Simulation summary

WFeRuIr (#47) was studied in r²SCAN, where its V_zz(Ir) equals 10.0 ×10²¹ V/m², its asymmetry parameter of the electric field gradient at Ir equals 0.90, its magnitude of e²qQ/h at the Ir site equals 198 MHz and its highest ν_NQR(Ir) equals 111 MHz. Within r2SCAN+SOC, Ta2FeCoIr2Zn2 (#115) is found to have a Fe orbital magnetic moment (spin quantization axis along [110]) of 0.072 μB, an orbital magnetic moment of iron with spins along c of 0.076 μB and an orbital magnetic moment of cobalt with spins along c of 0.049 μB. Pb3FeF9·H2O (#2) was studied in r2SCAN+SOC, where its orbital magnetic moment of iron with spins along [1 −0.10 −0.12] equals 0.012 μB and its orbital magnetic moment of iron with spins along [0.52 1 0.59] equals 0.012 μB. Pa-3 FeS2(100)/P-4m2 AlGaAs2(001) [zincblende (100)] was studied in r2SCAN+rVV10, where its W_sep equals 1.49 J m⁻². The 193Ir Mössbauer spectrum of SrIrPdIn2 (P4/nmm) was studied in r²SCAN, where its quadrupole splitting ΔE_Q of Ir equals -1.28 mm/s, its V_zz(Ir) equals -8.33 ×10²¹ V/m² and its asymmetry parameter of the electric field gradient at Ir equals 0.00. Within HSE06+SOC, copper magnesium tin selenide (Cu2MgSnSe4) (#111) is found to have an undoped conductivity σ divided by scattering time τ at 300 K of 0.00059 ×10¹⁸ per Ω m s, an undoped conductivity σ divided by scattering time τ at 600 K of 0.084 ×10¹⁸ per Ω m s and an undoped conductivity σ divided by scattering time τ at 900 K of 0.58 ×10¹⁸ per Ω m s. Within r2SCAN+rVV10, amorphous Sb22Se78 is found to have an average CN of 2.255 and an average distance between bonded atoms of 2.513 Å. Within HSE06+SOC, hole-type charge carriers in Ba3Sc2S6 (#139) is found to have a highest power factor normalised by the relaxation time at 900 K with a Seebeck coefficient of magnitude no less than 100 microvolts per K of 20 ×10¹⁰ W/(m K² s). Rb2TcS3 (#12) was studied in r2SCAN+rVV10, where its electron band mass equals 1.70 m₀. Within r²SCAN, the 193Ir Mössbauer spectrum of CaRuIr2Ga4 (R-3m) is found to have a quadrupole splitting ΔE_Q of Ir of -0.26 mm/s, a V_zz(Ir) of -1.69 ×10²¹ V/m² and an asymmetry parameter of the electric field gradient at Ir of 0.00. Sc6AtO12 (R-3) was studied in r²SCAN, where its Sc–O nearest-neighbor distance equals 2.06 Å and its At–O nearest-neighbor distance equals 2.07 Å. The 189Os Mössbauer effect in Ba2AgOsO6 (#87) was studied in r²SCAN, where its quadrupolar coupling constant at the Os nucleus equals 15.82 mm/s, its V_zz(Os) equals 22.2 ×10²¹ V/m² and its asymmetry parameter of the electric field gradient at Os equals 0.55.